DFT results

Hf2ZrTiN4 (Cmmm) was studied in LAK (remark: doubtful: the k-mesh, or the interpolation on it, may be too coarse), where its near-Fermi-level density of states (DOS, window half-width ≈ 0.2 eV) equals 0.379 states/eV per atom.

Within vdW-DF-cx, HfGeO4 (Cmmm) ((001) plane strained biaxially by +3%, remaining dimensions unchanged) is found to have an energy relative to the unstrained structure of 26.67 meV/atom and an average in-plane stress (σxx + σyy)/2 (tensile > 0) of 12.33 GPa.

B2Al2P3As (P3m1) was studied in PET-OMat-S (machine-learned potential), where its cell volume per atom equals 16.8 Å³ per atom.

γ-TiAl was studied in PET-MAD-S 1.6 (machine-learned potential), where its lowest zone-center optical phonon frequency (negative if imaginary) equals 293.9 cm⁻¹.

Within BEEF-vdW, CsAgH3 (I4/mmm) is found to have a cell volume per atom of 21.0 Å³ per atom.

Within LDA (VWN), EuCuSF (P4/nmm) is found to have a largest local magnetic moment (spin contribution) of 6.748 μ_B.

TaH (Cccm) was studied in DFT (PBEsol), where its ΔEf equals -0.24 eV per atom.

CuAu2Zn (P4mm) was studied in DFT (PBEsol), where its lowest zone-center optical phonon frequency (negative if imaginary) equals 80.50 cm⁻¹.

ZnSiO3 (Amm2) was studied in DFT (r2SCAN), where its lowest zone-center optical phonon frequency (negative if imaginary) equals 77.30 cm⁻¹.

Sr3SSe2 (Immm) was studied in DFT (PBEsol) (remark: without LO-TO splitting), where its ω_max(Γ) equals 202 cm⁻¹.

Within DFT-LDA, V5Pd (Cmmm) is found to have a cell volume per atom of 12.8 Å³ per atom.

Within DFT-LDA, LaInSiSn (Pmmm) is found to have a near-Fermi-level density of states (DOS, window half-width ≈ 0.2 eV) of 0.502 states/eV per atom and a mean magnitude of the group velocity on the Fermi surface of 6.907 10⁵ m/s.

SrAgZnSi2 (I-4m2) was studied in hybrid DFT (HSE06) (remark: without LO-TO splitting), where its ω_max(Γ) equals 414 cm⁻¹.

Within DFT (PBEsol), In2AlN2Sb (P3m1) (remark: doubtful) is found to have a near-Fermi-level density of states (DOS, window half-width ≈ 0.2 eV) of 0.228 states/eV per atom.

Within r2SCAN+rVV10, Ga2TeS (R3m) is found to have a ΔEf of -0.53 eV per atom.

Within r2SCAN+D3(BJ), Sc2In3YN6 (C2/m) is found to have a calculated energy band gap of 2.37 eV.

Within GFN1-xTB (tight binding), In2Ga3As5 (Imm2) is found to have a cell volume per atom of 24.6 Å³ per atom.

La2Ir2Cu (Immm) was studied in rev-vdW-DF2, where its calculated energy band gap equals 0.00 eV.

Mg3HgO4 (C2/m) was studied in mBJ, where its orientationally averaged effective hole mass (harmonic average) equals 1.374 m₀.

Within rMS-RPBEl, Hf4Nb4Ni3Pd (I4mm) (remark: doubtful: it includes the strain energy of another functional's geometry) is found to have a ΔEf of -0.26 eV per atom.

Within DFT (PBEsol), La2CoRhSi6 (Amm2) is found to have a near-Fermi-level density of states (DOS, window half-width ≈ 0.4 eV) of 0.355 states/eV per atom, a G_VRH of 73.09 GPa, a Hill Young's modulus EH of 183.8 GPa, a maximum phonon frequency at Γ (simulation cell) of 398.2 cm⁻¹, a mixing enthalpy with respect to I4mm LaCoSi3 and I4mm LaRhSi3 of -1.510 meV/atom and a polycrystalline Poisson's ratio ν (Hill average) of 0.257.

Sr2Au2ZnSi5 (Amm2) (-0.5% strain applied along the [100] axis) was studied in DFT (r2SCAN), where its lowest zone-center optical phonon frequency (negative if imaginary) equals 69.50 cm⁻¹.

SiSSe (C2/m) (ε_biax = -1.5% in the (001) plane) was studied in HSE06+D3 (remark: without LO-TO splitting), where its ω_max(Γ) equals 597 cm⁻¹.

Within DFT (PBEsol), Cd2SnSe2S2 (Fmm2) is found to have a ΔEf of -0.48 eV per atom.